1. NaLaZrO4 in P4/nmm: DD-PBE0 calculated min. direct gap 5.869 eV
2. Sc6Al2NO in Fm-3m: SCAN volume 16.9 Å³ per atom